First-principles data

Ir(111), with a quarter layer of O in fcc hollows (2×2), O atom (bonded to H and C, and to Ir of the surface; donating an H bond to O) of intact adsorbed tBuOH, coverage 0.98 per nm² by PBEsol ΔSCF on r2SCAN+rVV10 geometries (remark: its lab check passed, but had no case like this) → O 1s BE (vs. E<sub>F</sub>, one-point calibration to experiment) 532.33 eV